DFT results

According to HSE06 hybrid DFT, AlCuSeTe (Cc) has a magnetization M of 0.00 μ_B/atom. At the r2SCAN meta-GGA level, SnTaTi2 (Fm-3m) shows a magnetization M of 0.00 μ_B/atom.